According to r2SCAN+rVV10 shifted to the HSE06 gap, triclinic P2S6Zn2 (space group P-1, triclinic) has a n∞ of 2.40, an ion-clamped dielectric constant of 5.78, an index of refraction n for 589 nm light of 2.52, a zero-frequency electronic birefringence Δn(0) of 0.314, an optical birefringence at 589 nm of 0.356 and an Abbe number Vd of 17. At the r2SCAN+rVV10 shifted to the HSE06 gap level, cubic Bi4Th3 (space group I-43d, cubic) shows a n∞ of 5.25, an ion-clamped dielectric constant of 27.6, an index of refraction n for 589 nm light of 5.26, a lowest photon energy with direct absorption coefficient α_dir ≥ 1 μm⁻¹ of 0.63 eV, a computed blueshift of the absorption onset from the bandgap of 0.37 eV and a lowest photon energy with direct absorption coefficient α_dir ≥ 10 μm⁻¹ of 0.85 eV. At the r2SCAN+rVV10 shifted to the HSE06 gap level, monoclinic P2Se6Sn2 (space group Pc, monoclinic) shows a n∞ of 3.07, an ion-clamped dielectric constant of 9.39, an index of refraction n for 589 nm light of 3.59, a zero-frequency electronic birefringence Δn(0) of 0.036, an optical birefringence at 589 nm of 0.192 and a lowest photon energy with direct absorption coefficient α_dir ≥ 1 μm⁻¹ of 2.22 eV. At the r2SCAN shifted to the HSE06 gap level, parahilgardite (Ca2B5O9Cl·H2O) shows a n∞ of 1.64, an ion-clamped dielectric constant of 2.69, an index of refraction n for 589 nm light of 1.65, a zero-frequency electronic birefringence Δn(0) of 0.033, an optical birefringence at 589 nm of 0.034 and an Abbe number Vd of 74. Experiment gives Ca2B5O9Cl(H2O) (parahilgardite, P1) a refractive index of 1.636 (at 589 nm, single listed value). According to r2SCAN+rVV10 shifted to the HSE06 gap, orthorhombic HO6PrSe2 (space group Pca21, orthorhombic) has a n∞ of 1.86, an ion-clamped dielectric constant of 3.46, an index of refraction n for 589 nm light of 1.89, a zero-frequency electronic birefringence Δn(0) of 0.063, an optical birefringence at 589 nm of 0.067 and an Abbe number Vd of 40. According to r2SCAN+rVV10 shifted to the HSE06 gap, C2H10Cl4CuN2 (space group P21/c) has a n∞ of 1.81, an ion-clamped dielectric constant of 3.28, an index of refraction n for 589 nm light of 1.91, a zero-frequency electronic birefringence Δn(0) of 0.043, an optical birefringence at 589 nm of 0.066 and an Abbe number Vd of 7.3. At the r2SCAN+rVV10 shifted to the HSE06 gap level, monoclinic Ba2ClP7 (space group P21/m, monoclinic) shows a n∞ of 2.63, an ion-clamped dielectric constant of 6.91, an index of refraction n for 589 nm light of 2.88, a zero-frequency electronic birefringence Δn(0) of 0.051, an optical birefringence at 589 nm of 0.127 and a lowest photon energy with direct absorption coefficient α_dir ≥ 1 μm⁻¹ of 2.60 eV. At the r2SCAN shifted to the HSE06 gap level, monoclinic Bi2O6PdZr (space group C2, monoclinic) shows a n∞ of 2.47, an ion-clamped dielectric constant of 6.10, an index of refraction n for 589 nm light of 2.61, a zero-frequency electronic birefringence Δn(0) of 0.063, an optical birefringence at 589 nm of 0.092 and an Abbe number Vd of 12. According to r2SCAN shifted to the HSE06 gap, orthorhombic AlLi2S4Sc (space group Imma, orthorhombic) has a n∞ of 2.42, an ion-clamped dielectric constant of 5.87, an index of refraction n for 589 nm light of 2.56, a zero-frequency electronic birefringence Δn(0) of 0.042, an optical birefringence at 589 nm of 0.067 and an Abbe number Vd of 12. According to r2SCAN+rVV10 shifted to the HSE06 gap, trigonal Bi2KNa2Rb3 (space group P3m1, trigonal) has a n∞ of 2.83, an ion-clamped dielectric constant of 8.03, an index of refraction n for 589 nm light of 3.22, a zero-frequency electronic birefringence Δn(0) of 0.191, an optical birefringence at 589 nm of 0.028 and a lowest photon energy with direct absorption coefficient α_dir ≥ 1 μm⁻¹ of 0.61 eV. At the r2SCAN+U shifted to the HSE06 gap level, tetragonal NiO6TeTl (space group P42nm, tetragonal) shows a n∞ of 3.23, an ion-clamped dielectric constant of 10.4, an index of refraction n for 589 nm light of 1.73, a zero-frequency electronic birefringence Δn(0) of 0.517, an optical birefringence at 589 nm of 0.691 and a lowest photon energy with direct absorption coefficient α_dir ≥ 1 μm⁻¹ of 1.24 eV. According to r2SCAN+rVV10 shifted to the HSE06 gap, monoclinic AsNaSe3 (space group P21, monoclinic) has a n∞ of 2.93, an ion-clamped dielectric constant of 8.60, an index of refraction n for 589 nm light of 3.27, a zero-frequency electronic birefringence Δn(0) of 0.777, an optical birefringence at 589 nm of 0.651 and a lowest photon energy with direct absorption coefficient α_dir ≥ 1 μm⁻¹ of 1.49 eV.